Computed values

When Mo on Hf's site in monoclinic HfO2 [P21/c] (charge 0, spin 1, about C1 symmetry, nucleus: Hf with 7 O at 2.04 to 2.25 Å, 3.41 Å from the atom with the most spin) is calculated with r²SCAN on HSE06 geometries (remark: hardly checked against measurements for such a metal; the isotropic part lacks core polarization), the A$_{iso}$(¹⁷⁷Hf) is 7.75 MHz and the dipolar ¹⁷⁷Hf hyperfine coupling constant T (A∥ = a$_{iso}$ + 2T) is 0.30 MHz.